formula & symmetry & case & functional & remark & result \\
\hline
ScZr3In3 & P63/m & (0001) surface, 12.2 Å film & MS-PBEl & doubtful: it includes the strain energy of another functional's geometry & surface energy per unit area 1.19 J m-2 \\
strontium monotelluride & P6$_{3}$/mmc & (11$\bar{2}$0)-oriented surface, t$_{film}$ = 11.5 Å & r2SCAN+SOC & doubtful: it includes the strain energy of another functional's geometry & surface energy per unit area 0.60 J m-2 \\
MgSc2TaN4 & P2/m & Mo substituting for Ta, 1 in 4 & HSE06 hybrid DFT & - & density of states N(E) averaged over approximately E$_{F}$ ± 0.4 eV 0.121 states/eV per atom \\
LaSc$_{2}$AlO$_{6}$ & R3 & - & GGA-PBEsol & - & bulk modulus B 176 GPa \\
PtNiAgAl3 & P3m1 & neutral Ag interstitial, 24-atom cell & r2SCAN meta-GGA & doubtful: a label or description may not fit the structure that was computed & maximum host-atom displacement 2.258 Å \\
Nb$_{2}$Mn$_{3}$Al & P6$_{3}$/mmc & - & HSE06 hybrid DFT & doubtful: it includes the strain energy of another functional's geometry & formation enthalpy 0.39 eV/atom \\
Cu2CdSiS3Te & Cm & Bi substituting for S (site 1 of 2), 1 in 12 & HISS & - & calculated maximum gap around the Fermi energy 0.746 eV; calculated energy separation between the highest filled and lowest empty states 0.746 eV; cell spin magnetic moment 1 μB; maximum local spin moment 0.235 μB \\
SrPdAuSi$_{2}$ & I$\bar{4}$m2 & Si-site Ga, 1 of 10 replaced & r2SCAN meta-GGA & - & substitutional energy -0.10 eV \\
TaVWSi$_{6}$ & Fmm2 & (100)-oriented surface, t$_{film}$ = 9.1 Å & HSE06 hybrid DFT & - & work function Φ 4.09 eV \\
Ca2PtAu & P21/m & - & r2SCAN+SOC & doubtful: it includes the strain energy of another functional's geometry & formation enthalpy -0.90 eV/atom \\
Sc$_{2}$PTe$_{2}$ & - & Te-site Cl in a sheet, 12.5% Cl substitution & SG4 & - & work function Φ 5.36 eV \\
Hf$_{2}$TiIrO$_{8}$ & - & (010)-oriented film, ~10 Å slab cut parallel to the {110} planes of the tetragonal parent structure & TM & - & net magnetic moment μ 0.08 Bohr magnetons per atom \\